Calculated properties

SrZnSi [P63/mmc], (11-20) surface, 8.5 Å film
functional: TASK
electron affinity (EA): 2.46 eV